[r2SCAN + harmonic transition-state theory] Al₂Cu (I4/mcm), oxygen diffusing interstitially, ∥ [001] (fastest axis), P_H₂O = P_H₂ = 1 bar, dilute behavior assumed, formation of compound phases excluded (remark: not checked against measurements; beyond the dilute limit, so only a formal value): common logarithm of the permeability coefficient in atoms per metre per second at 100 °C = 25.0, common logarithm of the permeability coefficient in atoms per metre per second at 400 °C = 22.9, common logarithm of the permeability coefficient in atoms per metre per second at 800 °C = 22.1
[r2SCAN + harmonic transition-state theory] Rh (Fm3̄m), nitrogen diffusing interstitially, in 1 bar NH₃ + 1 bar H₂, dilute limit assumed, compound phases excluded (remark: this method missed its lab check on diffusivities): common logarithm of the permeability coefficient in atoms per metre per second at 100 °C = -25.2, common logarithm of the permeability coefficient in atoms per metre per second at 400 °C = -3.3, common logarithm of the permeability coefficient in atoms per metre per second at 800 °C = 7.0
[r2SCAN+rVV10 + harmonic transition-state theory on rescaled r2SCAN geometries and vibrations] Mo₃Si (Pm3̄n), hydrogen diffusing interstitially, 1 × 10⁵ Pa H₂, excl. tunneling, ideal dilute solution assumed with no compound forming (remark: not checked against measurements): common logarithm of the permeability coefficient in atoms per metre per second at 100 °C = 0.3, common logarithm of the permeability coefficient in atoms per metre per second at 400 °C = 8.7, common logarithm of the permeability coefficient in atoms per metre per second at 800 °C = 12.5
[r2SCAN+rVV10 + harmonic transition-state theory on rescaled r2SCAN geometries and vibrations] Mo (Im-3m), B migration by the interstitial mechanism, under 1 bar each of B2H6 and H2, as if the solution stayed dilute and no compound formed (remark: the same calculation in r2SCAN missed its lab check on diffusivities): common logarithm of the permeability coefficient in atoms per metre per second at 100 °C = -11.2, common logarithm of the permeability coefficient in atoms per metre per second at 400 °C = 6.1
[r2SCAN + harmonic transition-state theory] AlRu (Pm3̄m), carbon diffusing interstitially, in 1 bar CH₄ + 1 bar H₂, dilute limit assumed, compound phases excluded (remark: not checked against measurements): common logarithm of the permeability coefficient in atoms per metre per second at 100 °C = -24.0, common logarithm of the permeability coefficient in atoms per metre per second at 400 °C = -0.8, common logarithm of the permeability coefficient in atoms per metre per second at 800 °C = 10.2
[PBEsol + harmonic transition-state theory on rescaled r2SCAN geometries and vibrations] Ti2AlC (P63/mmc), H migration by the interstitial mechanism, no tunneling, in the fastest direction, within the (001) plane, under 1 bar of H2, as if the solution stayed dilute and no compound formed (remark: not checked against measurements; beyond the dilute limit, so only a formal value): common logarithm of the permeability coefficient in atoms per metre per second at 100 °C = 19.6, common logarithm of the permeability coefficient in atoms per metre per second at 400 °C = 19.3, common logarithm of the permeability coefficient in atoms per metre per second at 800 °C = 19.2
[PBEsol + harmonic transition-state theory on rescaled r2SCAN geometries and vibrations] Ir (Fm3̄m), sulfur diffusing interstitially, in 1 bar H₂S + 1 bar H₂, dilute limit assumed, compound phases excluded (remark: not checked against measurements; the small cell strains the interstitial, raising its energy; the small cell strains the saddle, raising its energy): common logarithm of the permeability coefficient in atoms per metre per second at 100 °C = -77.1, common logarithm of the permeability coefficient in atoms per metre per second at 400 °C = -34.0, common logarithm of the permeability coefficient in atoms per metre per second at 800 °C = -14.0
[r2SCAN + harmonic transition-state theory] NTa₂ (P3̄1m), fluorine diffusing interstitially, (001) in-plane, fastest direction overall, F₂ gas at 1 bar, extrapolated from infinite dilution assuming no compound forms (remark: not checked against measurements; reaching this path from the most stable site may cost more): common logarithm of the permeability coefficient in atoms per metre per second at 800 °C = 15.0